Simulation summary

compound & system & method & remark & lower limit of log10 of the uptake rate on oxidized Mo over that on SiO2 at 150 °C & lower limit of log10 of the uptake rate on oxidized Mo over that on SiO2 at 250 °C & lower limit of log10 of the uptake rate on oxidized Mo over that on SiO2 at 350 °C & log10 of the oxidized-Mo/SiO2 uptake rate ratio, upper limit, at 150 °C & log10 of the oxidized-Mo/SiO2 uptake rate ratio, upper limit, at 250 °C & log10 of the oxidized-Mo/SiO2 uptake rate ratio, upper limit, at 350 °C \\
\hline
a-MoO3 (4.1 OH/nm², model of Mo native oxide) vs. a-SiO2 (4.1 OH/nm²) & initial uptake of Mo(C6H6)2 with no inhibitor, precursor partial pressure 10 Pa & transition-state theory on HSE06-D3(BJ)//r²SCAN+rVV10 (no better than guessing on published processes) & r2SCAN+rVV10 missed its lab check on sticking probabilities; first steps on ideal surfaces, not a film's selectivity; one patch of a glass that a learned potential made; the limits are for a further step that takes 1 s or no time; the slab has a lower form; this approach missed its lab check on selectivity; uptake on SiO2 may be too low; uptake on oxidised Mo may be too high & 6.0 & 5.7 & 5.5 & 8.5 & 10.4 & 11.6 \\